Within r2SCAN meta-GGA, the (10-10) surface of La2Cu3Si (P63/mmc) (4.8 Å film) is found to have a workfunction of 2.42 eV.